When YKSO [P2/m, No. 10] is calculated with PBEsol, the atomic volume is 21.5 Å3/atom.

We ran PBEsol on the (001) surface of HfZrO4 [P21] (10.5 Å film) and found that its mean nearest-neighbour (NN) spacing is 2.020 angstrom, its height difference between the highest and lowest nuclei in the film is 9.564 angstrom and its smallest interatomic separation is 1.941 angstrom.

When the (100) surface plane of SiGe [Pmma, No. 51] (15.8-Å-thick slab passivated with hydrogen) is calculated with revPBE, the E_vac − E_CBM is 3.55 eV.

When the (11-20) surface plane of BAlAsBi [R3m, No. 160] (3.9 Å thick) is calculated with PBEsol, the theoretical minimum direct energy gap is 1.250 eV.

When neutral V_O (5-fold site) in TiBaO3 [Cmm2, No. 35] (+2.4% biaxial (110) strain, 40-atom supercell, elemental reference states) is calculated with r²SCAN, the defect formation enthalpy ΔH_f is 5.96 eV.

When the (11-20) surface plane of CdSiN2 [R3m, No. 160] (4.7 Å thick) is calculated with PBEsol, the IP is 5.21 eV.

When GeBi2Sb2Te7 [P3m1, No. 156] is calculated with r²SCAN, the theoretical largest E_g near the Fermi energy is 0.441 eV and the theoretical energy gap between occupied and unoccupied states is 0.441 eV.

We ran LAK on a sheet of PbO and found that its theoretical energy gap is 3.01 eV.

We ran r²SCAN on V3Sb2 [R-3m] and found that its unit-cell edge length a is 5.492 angstrom, its length of lattice vector c is 20.45 angstrom, its density is 7.395 g/cm^3, its mean nearest-neighbour (NN) spacing is 2.654 angstrom and its average distance from Sb to its 6 nearest neighbors is 2.753 angstrom. Experimentally, V3Sb2 (R-3m) has a = 5.551, c = 20.35 Å (Fe3Sn2 type, X-ray diffraction) and a density of 7.27 g/cm³ (Fe3Sn2 type, X-ray density, X-ray diffraction).

We ran r2SCAN+D3(BJ) on the (11-20) surface of Mg2Cd2Se3Te [P3m1] (8.8 Å film) (remark: doubtful: it includes the strain energy of another functional's geometry) and found that its γ_surf is 0.44 J/m2.

We ran r²SCAN on neutral He_i in columbite TiO2 (24-atom host supercell, O-rich regime) and found that its defect formation enthalpy ΔH_f is 1.82 eV.

We ran PBE+D3(BJ) on a freestanding sheet of Pt2SnSe6 [C2/m, No. 12] (1-layer) and found that its mean nearest-neighbour (NN) spacing is 2.538 angstrom, its vertical distance between the top and bottom atoms is 3.053 angstrom, its unit-cell edge length a is 3.747 angstrom and its cell parameter along the b axis is 19.35 angstrom.

When the (11-20) surface plane of WC-type ZrS [P-6m2, No. 187] (8.6 Å thick) is calculated with PBEsol (remark: doubtful: it includes the strain energy of another functional's geometry), the γ_surf is 1.91 J/m2.

When neutral H_i in ZnMgO2 [P3m1, No. 156] (36 atoms/cell) is calculated with PBE, the maximum atomic displacement in the host lattice is 0.767 angstrom.

We ran PBE on NbZrCN [P4/mmm, No. 123] and found that its unit-cell edge length a is 3.237 angstrom, its length of lattice vector c is 4.507 angstrom, its density is 7.390 g/cm^3, its mean nearest-neighbour (NN) spacing is 2.253 angstrom and its smallest interatomic separation is 2.253 angstrom.

When the (110) surface plane of ZrSi2-type HfSi2 (14.3 Å thick) is calculated with PBE, the γ_surf is 1.82 J/m2.

We ran PBEsol on NbTaLiNaO6 [R3, No. 146] and found that its formation enthalpy is -2.68 eV per atom.

We ran LDA on the (111) surface plane of fluorite-type NiSi2 (9.3 Å thick) (remark: doubtful: it includes the strain energy of another functional's geometry) and found that its γ_surf is 1.28 J/m2.

We ran PBE+D3(BJ) on neutral V_Sn in vacancy-ordered double perovskite SnRb2Cl6 (36 atoms/cell) (remark: doubtful: the run may have ended in a false, metastable or unconverged electronic or spin state) and found that its cell spin magnetic moment is 4 Bohr magnetons and its maximum site-projected spin moment is 0.803 Bohr magnetons.

We ran HSE06@PBE on a freestanding sheet of In2TeSe [P3m1, No. 156] (3-layer slab) and found that its theoretical minimum direct energy gap is 1.171 eV.

When Al2ScGaIn2N6 [Cm, No. 8] is calculated with PET-OMAD-S (machine-learned potential), the Voigt–Reuss–Hill shear modulus is 72.29 GPa, the VRH-averaged elastic modulus E is 188.8 GPa, the frequency of the highest optical mode at Γ in the computed cell is 684.7 1/cm and the alloy formation enthalpy from the P31m parent compounds In2GaAl3N6 and In2GaSc3N6 is -10.18 meV/atom.

When neutral V_F in CdBaPF [P4/nmm, No. 129] (32-site supercell, all Δμ = 0 relative to the elemental phases) is calculated with PBE+D3(BJ) (remark: doubtful: it includes the strain energy of another functional's geometry), the defect formation enthalpy ΔH_f is 6.57 eV.

When Sn substituting for Si (next to 4 Si and 4 Zr) in ZrSi2 [Cmcm] (under +1.2% of biaxial strain in the (001) plane, 1 in 20) is calculated with PBE, the ΔE_sub is 0.62 eV.

We ran PBEsol on Al5Ga [C2/m, No. 12] and found that its atomic volume is 16.4 Å3/atom.

When In2AsSb [Cm] is calculated with PBEsol, the atomic volume is 24.7 Å3/atom.

When the (010) surface plane of BaSeO3 [P21/m, No. 11] (8.5 Å thick) is calculated with r²SCAN (remark: doubtful: it includes the strain energy of another functional's geometry), the γ_surf is 0.56 J/m2.

When the (11-20) surface plane of BiMg [P-6m2, No. 187] (3.6 Å thick) is calculated with PBEsol, the mean nearest-neighbour (NN) spacing is 2.913 angstrom, the height difference between the highest and lowest nuclei in the film is 1.361 angstrom and the smallest interatomic separation is 2.913 angstrom.

We ran RPBE+D3 on the (010) surface of GaAl2PAs2 [Imm2] (12.0 Å film) and found that its E_vac − E_CBM is 4.04 eV.

We ran LDA on the (100) surface plane of TiHfO4 [P-421m, No. 113] (9.3 Å thick) and found that its IP is 7.88 eV.

We ran PBE on the (010) surface plane of AlAgSSe [Cc, No. 9] (12.5 Å thick) and found that its E_vac − E_CBM is 4.08 eV.

When 2H-AlP is calculated with PBE0@PBE, the theoretical energy gap is 3.34 eV. In experiments on AlP (F-43m), the band gap is 2.4 eV (300 K).

We ran PBE on Ba_Rb in NaRbH2O2 [Pm, No. 6] (1 of 6 replaced) and found that its theoretical largest E_g near the Fermi energy is 2.490 eV and its theoretical energy gap between occupied and unoccupied states is 0.000 eV.